Simulation summary

* HgInAsSe (R3m), arsenic vacancy, at the defect's most favorable μ limit: r2SCAN+rVV10 with HSE06 band edges (remark: further charges may be stable) formation energy E_f of the defect with charge +3 for a Fermi level at the top of the valence band 1.70 eV, formation energy E_f of the defect with charge +1 for a Fermi level at the top of the valence band 1.79 eV
* Mg2InPN4 (Pmn21), indium vacancy, chemical potential limit: equilibrium with host decomposition phases: r2SCAN with HSE06 band edges formation energy E_f of the defect with charge +3 for a Fermi level at the top of the valence band 3.72 eV, formation energy E_f of the defect with charge -1 for a Fermi level at the top of the valence band 6.85 eV, formation energy E_f of the defect with charge -2 for a Fermi level at the top of the valence band 8.66 eV, formation energy E_f of the defect with charge -3 for a Fermi level at the top of the valence band 10.98 eV
* HgBeS2 (Pna21), beryllium vacancy, at the defect's most favorable μ limit: r2SCAN with HSE06 band edges (remark: further charges may be stable) formation energy E_f of the defect with charge +4 for a Fermi level at the top of the valence band -0.22 eV, formation energy E_f of the defect with charge +2 for a Fermi level at the top of the valence band 0.28 eV, formation energy E_f of the defect with charge 0 for a Fermi level at the top of the valence band 1.65 eV, formation energy E_f of the defect with charge -2 for a Fermi level at the top of the valence band 3.82 eV
* Mg3CdTe4 (P-43m), aluminum atom occupying a magnesium lattice site, at the defect's most favorable μ limit: r2SCAN+rVV10 with HSE06 band edges formation energy E_f of the defect with charge +1 for a Fermi level at the top of the valence band -1.33 eV, formation energy E_f of the defect with charge -1 for a Fermi level at the top of the valence band 3.89 eV
* Y3GaS6 (Cmc21), gallium antisite on the sulfur site, Wyckoff position 4a at (0, 0.46, 0.77), chemical potentials most favourable to the defect: r2SCAN with HSE06 band edges (remark: further charges may be stable) formation energy E_f of the defect with charge +3 for a Fermi level at the top of the valence band -0.92 eV, formation energy E_f of the defect with charge +2 for a Fermi level at the top of the valence band 0.46 eV, formation energy E_f of the defect with charge +1 for a Fermi level at the top of the valence band 2.00 eV, formation energy E_f of the defect with charge 0 for a Fermi level at the top of the valence band 4.05 eV, formation energy E_f of the defect with charge -1 for a Fermi level at the top of the valence band 6.23 eV, formation energy E_f of the defect with charge -2 for a Fermi level at the top of the valence band 8.96 eV
* Si5O(PO4)6 (R-3), carbon atom occupying an oxygen lattice site, 18f position, fractional coordinates 0.08, 0.87, 0.14, synthesis conditions most favouring the defect: r2SCAN with HSE06 band edges formation energy E_f of the defect with charge +2 for a Fermi level at the top of the valence band -0.56 eV, formation energy E_f of the defect with charge +1 for a Fermi level at the top of the valence band 2.36 eV, formation energy E_f of the defect with charge 0 for a Fermi level at the top of the valence band 4.66 eV, formation energy E_f of the defect with charge -1 for a Fermi level at the top of the valence band 9.28 eV, formation energy E_f of the defect with charge -2 for a Fermi level at the top of the valence band 13.91 eV
* CaGa2Se4 (Fddd), gallium vacancy, Wyckoff site 32h, x = 0.08, y = 0.3, z = 0.25, growth conditions giving the lowest defect formation energy: r2SCAN with HSE06 band edges (remark: further charges may be stable) formation energy E_f of the defect with charge +2 for a Fermi level at the top of the valence band 0.58 eV, formation energy E_f of the defect with charge +1 for a Fermi level at the top of the valence band 1.00 eV, formation energy E_f of the defect with charge -1 for a Fermi level at the top of the valence band 3.32 eV, formation energy E_f of the defect with charge -2 for a Fermi level at the top of the valence band 4.59 eV, formation energy E_f of the defect with charge -3 for a Fermi level at the top of the valence band 6.43 eV
* Cu2CdGeTe2Se2 (C2), N on Se's site, in the growth that favours it most: r2SCAN+rVV10 with HSE06 band edges formation energy E_f of the defect with charge 0 for a Fermi level at the top of the valence band 2.84 eV, formation energy E_f of the defect with charge -1 for a Fermi level at the top of the valence band 2.88 eV
* Y3Cu3Sb4 (I-43d), yttrium interstitial, at the defect's most favorable μ limit: r2SCAN with HSE06 band edges formation energy E_f of the defect with charge +3 for a Fermi level at the top of the valence band 4.78 eV, formation energy E_f of the defect with charge +2 for a Fermi level at the top of the valence band 5.19 eV
* barytocalcite BaCa(CO3)2, terbium atom occupying a calcium lattice site, at the defect's most favorable μ limit: r2SCAN with HSE06 band edges formation energy E_f of the defect with charge +1 for a Fermi level at the top of the valence band -2.72 eV, formation energy E_f of the defect with charge 0 for a Fermi level at the top of the valence band 2.40 eV, formation energy E_f of the defect with charge -1 for a Fermi level at the top of the valence band 7.17 eV, formation energy E_f of the defect with charge -2 for a Fermi level at the top of the valence band 12.88 eV, formation energy E_f of the defect with charge -3 for a Fermi level at the top of the valence band 18.87 eV
* spinel MgSc2Se4 (Fd-3m), zirconium atom occupying a scandium lattice site, at the defect's most favorable μ limit: r2SCAN with HSE06 band edges formation energy E_f of the defect with charge +1 for a Fermi level at the top of the valence band -1.31 eV, formation energy E_f of the defect with charge 0 for a Fermi level at the top of the valence band 0.43 eV, formation energy E_f of the defect with charge -1 for a Fermi level at the top of the valence band 2.56 eV
* Sr2CaWO6 (P21/c), oxygen vacancy, Wyckoff site 4e at 0.27, 0.73, 0.45, growth conditions giving the lowest defect formation energy: r2SCAN with HSE06 band edges (remark: further charges may be stable) formation energy E_f of the defect with charge +2 for a Fermi level at the top of the valence band -5.37 eV, formation energy E_f of the defect with charge +1 for a Fermi level at the top of the valence band -1.81 eV, formation energy E_f of the defect with charge 0 for a Fermi level at the top of the valence band 2.39 eV